{"compound": "ZnAlMn2", "space_group": "P4/mmm, No. 123", "method": "MACE-MPA-0 (machine-learned potential)", "E_mix (ref. MnAl and MnZn, both P4/mmm) [meV atom⁻¹]": -2.348}